Computed values

transition-state theory with Eckart tunneling on r²SCAN-D4//ωB97X-D3(BJ) predicts that the gas-phase abstraction NbBr5 + CH3 → NbBr4 + CH3Br (remark: not checked against measurements) has a log10 of the high-pressure-limit rate constant (cm³ molecule⁻¹ s⁻¹) at 100 °C of -12.6, a log10 of the high-pressure-limit rate constant (cm³ molecule⁻¹ s⁻¹) at 200 °C of -12.5, a log10 of the high-pressure-limit rate constant (cm³ molecule⁻¹ s⁻¹) at 300 °C of -12.5 and a log10 of the high-pressure-limit rate constant (cm³ molecule⁻¹ s⁻¹) at 400 °C of -12.4.
r²SCAN on HSE06 geometries predicts that Cu_Zr in monoclinic ZrO2 (-2 charge state, S = 1/2, symmetry close to C1) has a total spin population on the Cu atoms of 0.67 electrons, a total spin population on the O atoms of 0.32 electrons and a total spin population on the Zr atoms of 0.02 electrons.
HSE06 on r²SCAN geometries gives an O atom (bonded to 2 In and 2 Zn; 2.42 Å from the defect) at interstitial H (charge -1; as a hydroxyl; nearest metals Zn at 2.3 Å, Zn at 2.4 Å, Zn at 2.8 Å, Zn at 2.8 Å and In at 2.8 Å) in amorphous multicomponent oxide with In, Ga and Zn cations in a mole ratio of 5:1:6 (remark: such values missed their lab check; a learned potential made the glass; it may ionize in a larger cell; metals trap two of the electrons, and in HSE06 such forms are almost never as stable as charge +1; includes a lasting rearrangement of the glass) a ¹⁷O quadrupolar coupling constant C_Q of -2.01 MHz.
RPBE gives the WC-type WC (11-22) twin boundary (remark: not checked against measurements) a work of separation (W_sep) of 4.16 J m⁻².
RPBE predicts that Al (space group Fm-3m) (in tension along [210], other stresses relaxed) has a tensile stress (true) at 15% extension of 5.01 GPa, a tensile stress (true) at 16.2% extension of 4.93 GPa and a tensile stress (true) at 17.5% extension of 4.75 GPa.
DLPNO-CCSD(T)/CBS//B3LYP-D4 plus ωB97M-V/SMD solvation gives the Si-N bond-breaking step in wet etching of SiCN (modeled by the Si(OH)3-NHCH3 cluster) by liquid water (3 additional explicit water molecules, pure water, associative mechanism) (remark: this method missed its lab check; ωB97M-V's Si-N barriers are far below those from measured etch rates) a ΔG‡ at 25 °C (maximum rise in G from the reactants or any prior minimum) of 58.4 kJ/mol and a log10 of the reaction rate per bond in 1/s from the Eyring equation for pure water at 25 °C of 2.6.
RPBE gives Rh_5 on clean Ta-terminated θ-TaN(0001) (prior to any reaction with the substrate) (remark: the same calculation in r2SCAN+rVV10 missed its lab check; a larger cell may hold a lower, longer shape) an energy of the heaped or upright form less the flat-lying form of 3.70 eV.
ωB97M-V/SMD//B3LYP-D4 predicts that the first transition state in the aqueous cleavage of the Si-O bond of Si(OH)2-O in the ring Si(OH)2O(Si(OH)2O)2 (a cluster model of strained SiO2) by HF (3 further explicit waters, etchant at 1 mol/L, associative path; at this point: Si-F forms and H transfer) has a Wiberg bond order between the central Si and the leaving O of 0.68, an IAO charge on the central Si atom of 1.91 e, a leaving-oxygen IAO charge of -1.02 e and a Wiberg bond index of the forming Si–F bond of 0.24.
ωB97M-V//ωB97X-D3(BJ) gives dissociative electron attachment to gas-phase AlFCl yielding AlCl⁻ + F (remark: not checked against measurements) a thermodynamic threshold (T = 0 K) of 4.42 eV.
r²SCAN+rVV10//rev-vdW-DF2 predicts that PF3 adsorbed on Rh(111) precovered with 4.0 CO per nm² (1.01 nm² cell) (remark: the same calculation in rev-vdW-DF2 missed its lab check on clean surfaces; the slab's lower magnetic state isn't used) has an E_ads (negative if bound) of -2.26 eV and a ΔE_ads relative to the clean surface (positive = weaker adsorption) of 0.02 eV.
DFT (r2SCAN) predicts that H_i in In1 P1 (defect charge of -1) has an average net Bader charge of 4 indium atoms at a distance of 4.9 Å from the defect centre of 0.82 e.
transition-state theory on r²SCAN+rVV10 gives the reaction Ru(EtCp)2 → C14H17Ru* + H* (by C-H scission; Ru(EtCp)2 = bis(ethylcyclopentadienyl)ruthenium) at a full inhibitor layer of butylphosphonic acid (bound by BuPO3H2 → PC4H10O3* + ½ H2; 5.4 per nm²), less one molecule per cell, on W (110), bare (1.48 nm² supercell, gas pressure 10 Pa) (remark: not checked against measurements; an unconfirmed saddle; the reference layer relaxed to a lower form; with estimated vibrations) an Arrhenius activation energy at 250 °C, relative to the adsorbed state of 1.57 eV, a lg(A/s⁻¹) for the forward reaction of the adsorbed reactant, T = 250 °C of 12.6, a lg(k/s⁻¹) for the reaction starting from the adsorbed state, 250 °C of -2.5, a log10(k_rev/s⁻¹) at 250 °C of 8.4 and a log10 of the reactive sticking coefficient at 250 °C of -16.3.
DFT (r2SCAN) predicts that AuCd-type MoIr (remark: not checked against measurements) has a ballistic-limit conductance per cross-sectional area, current crossing the (111) plane of 1.14 ×10¹⁵ S/m² and a mean ballistic G/A, averaged over all planes of 1.10 ×10¹⁵ S/m².
B2GP-PLYP-D3(BJ)//ωB97X-D3(BJ) gives the gas-phase dissociative ionization e⁻ + YCl2(OEt) → YCl(OEt)⁺ + Cl + 2 e⁻ (remark: not checked against measurements) a thermodynamic threshold (T = 0 K) of 11.18 eV.
scalar-relativistic MP2 predicts that an isolated neutral H–Ba atom pair (lowest-lying state found, measured from the free-atom dissociation limit) (remark: not checked against measurements) has a pair potential V(r) at r = 0.9 Å of 24.63 eV, a pair potential V(r) at r = 1 Å of 16.15 eV, a pair potential V(r) at r = 1.1 Å of 10.62 eV, a pair potential V(r) at r = 1.2 Å of 6.887 eV, a pair potential V(r) at r = 1.3 Å of 4.295 eV and a pair potential V(r) at r = 1.4 Å of 2.447 eV.
DFT (r2SCAN) predicts that the Σ29 (520)[001] symmetric tilt grain boundary in diamond-cubic C (remark: not checked against measurements) has a grain boundary energy per unit area of 3.418 J m⁻² and a grain boundary expansion (excess volume per unit area) of 0.11 Å.
hybrid DFT (HSE06) predicts that interstitial Rh in alpha-Al2O3 (space group R-3c) (net spin 0 μB at charge -1 and 1 μB at charge -2) (remark: the same atoms are lower as another defect) has a (-1/-2) thermodynamic transition level above the valence band edge of 7.64 eV and a (-1/-2) thermodynamic transition level below the conduction band edge of 0.47 eV.
PBEsol on HSE06 geometries predicts that C_i in monoclinic HfO2 (space group #14) (charge -1, spin 1/2, about C1 symmetry, nucleus: Hf with 7 O at 2.04 to 2.28 Å and 1 C at 2.51 Å, 2.51 Å from the atom with the most spin) (remark: this charge is never the stable one) has a net unpaired spin inside the atomic Voronoi polyhedron of 0.080 electrons.
rev-vdW-DF2//r²SCAN+rVV10 predicts that the reaction Ru* + 5 CO(g) → Ru(CO)5(g) at the added Ru atom (originally bonded to 3 Ru) on (0001) surface of ruthenium with one adatom (lateral cell area of 1.57 nm²) (remark: not checked against measurements; its electronic state is in doubt) has an overall reaction energy, normalized per atom removed of -5.15 eV.
r²SCAN with semicore states gives an O atom (bonded to 1 In and 3 Zn at 1.94 to 2.12 Å) in amorphous In-Ga-Zn oxide (In:Ga:Zn = 2:1:3) (defect-free, quenched sample 1) (remark: such values missed their lab check; a learned potential made the glass) a ¹⁷O quadrupolar coupling constant C_Q of 3.76 MHz.
DFT (r2SCAN) predicts that a Zn atom (neighbours O at 1.91, 1.98, 2.29 and 2.30 Å; H at 1.78 Å; nearest metal Ga at 2.87 Å; 1.78 Å from the defect) at an O vacancy holding one H (charge 0; as H on metal; the missing O was bonded to 1 Ga and 2 Zn; nearest metals Ga at 1.8 Å, Zn at 1.9 Å, Zn at 2.1 Å, Zn at 3.2 Å and Zn at 3.2 Å) in amorphous multicomponent oxide with In, Ga and Zn cations in a mole ratio of 1:1:4 (remark: not checked against measurements; a learned potential made the glass; the isotropic part lacks core polarization; this form is never the stable one in HSE06) has a ⁶⁷Zn isotropic hyperfine parameter A_iso of 14.7 MHz, a ⁶⁷Zn hyperfine tensor eigenvalue closest to zero of 12.2 MHz, an intermediate-magnitude ⁶⁷Zn A-tensor principal component of 13.7 MHz and a ⁶⁷Zn hyperfine principal value (largest in magnitude) of 18.3 MHz.
r²SCAN+rVV10 gives the 180° domain boundary on (21-30) in wurtzite BN (IDB* wall with one kink per 2.5 unit cells, moving by kink propagation, -4% biaxial strain in the basal plane) (remark: this method missed its lab check) an excess thickness due to the domain wall of 2 pm.
DFT (r2SCAN) predicts that the Au_Si-O_i associate in Si (charge 0, Cs symmetry, local vibrational mode: the 2nd highest of 2, mostly of atoms other than the defect's O) has a harmonic vibrational wavenumber of 603 1/cm, a vibrational wavenumber in the harmonic approximation using a cell with 64 sites and a single k point of 599 1/cm and an ω_harm (¹⁶O→¹⁸O at defect O) of 602 1/cm.
CCSD(T)//ωB97X-D3(BJ) predicts that dissociative ionization of gaseous As(NH2)3 by electron impact to give As(NH2)2 + NH2⁺ + 2 e⁻ (remark: not checked against measurements) has a thermodynamic threshold (T = 0 K) of 14.16 eV.
PBE0-D3(BJ)//ωB97X-D3(BJ) predicts that the gas-phase dissociation GeMeI3 → GeI3 + CH3 (remark: not checked against measurements) has a bond dissociation energy at 0 K of 2.86 eV.
RPBE//rev-vdW-DF2 predicts that the reaction Ti(N(CH3)2)(NH)* → Ti(HN(CH3)2)N* on N/Ti-terminated TiN(100) has a forward activation barrier from the adsorbed reactant of 1.59 eV.
harmonic transition-state theory on optB88-vdW//rev-vdW-DF2 gives the reaction Al(C2H5)3* + TiCpCl3* → Al(C2H5)3Cl* + TiCpCl2* on Al-terminated γ-TiAl(110) (remark: the same calculation in rev-vdW-DF2 missed its lab check on barriers; only an estimate, as no saddle converged) a common logarithm of the rate constant of the forward reaction in s⁻¹ per site, at 200 °C and unit coverages of 7.6, a common logarithm of the rate constant of the forward reaction in s⁻¹ per site, at 300 °C and unit coverages of 8.1, a common logarithm of the rate constant of the forward reaction in s⁻¹ per site, at 400 °C and unit coverages of 8.5 and a log10 kb (s⁻¹ per site, unit coverages) at 300 °C of 0.6.
r²SCAN+rVV10 gives Mg/Ti co-substituted wurtzite AlN with cation-site fractions of 16.7% Mg and 16.7% Ti ((0001) layer biaxially strained by -3%, one quasi-random Al32Mg8Ti8N48 structure, one polar domain) (remark: this method missed its lab check) a d33,f along the film normal of 3.15 pm/V.
DFT (r2SCAN) gives the 12 O atoms (those within 4 Å of the defect) at an O vacancy holding one H (charge -1; as H on metal; the missing O was bonded to 2 In, 1 Ga and 1 Zn; nearest metals In at 2.0 Å, Zn at 2.0 Å, Ga at 2.5 Å, In at 2.6 Å and Zn at 3.1 Å) in amorphous In-Ga-Zn oxide (In:Ga:Zn = 1:3:6) (remark: not checked against measurements; a learned potential made the glass; the structure isn't a minimum in HSE06; metals trap two of the electrons, and in HSE06 such forms are almost never as stable as charge +1; includes a lasting rearrangement of the glass; without the cell's charged background, about 0.2 eV higher per unit of positive charge) an average O 1s XPS binding-energy shift (initial-state approximation, referenced to the same atoms without the defect) of 0.03 eV.
detailed balance with unit sticking on rev-vdW-DF2 predicts that the SiClI3 adsorbate on the Ni/Si-terminated NiSi(111) facet (remark: this method missed its lab check on binding energies) has a log10 of the desorption rate constant in s⁻¹ at 200 °C of 9.9, a log10 of the desorption rate constant in s⁻¹ at 300 °C of 11.1 and a log10 of the desorption rate constant in s⁻¹ at 400 °C of 12.0.
DFT (r2SCAN) predicts that an O atom (bonded to 3 In and 1 Zn; 3.73 Å from the defect) at interstitial H (charge -1; as a hydroxyl; nearest metals In at 2.6 Å, In at 2.6 Å, In at 3.2 Å, Ga at 3.3 Å and Zn at 3.7 Å) in amorphous multicomponent oxide with In, Ga and Zn cations in a mole ratio of 3:1:1 (remark: such values missed their lab check; a learned potential made the glass; metals trap two of the electrons, and in HSE06 such forms are almost never as stable as charge +1) has a ¹⁷O quadrupolar coupling constant C_Q of -1.59 MHz and a quadrupole asymmetry parameter η of 0.40.
RPBE predicts that Pt_Si in Si2 W1 (space group #139) (remark: not checked against measurements) has a ΔEf relative to the most stable Pt site (W-rich limit set by E_f = 0 for a native defect) of 0.00 eV, a ΔEf relative to the most stable Pt site (Si-rich limit set by E_f = 0 for a native defect) of 3.59 eV and a formation energy relative to the most stable Pt site, at the midpoint of the chemical potential range of 0.00 eV.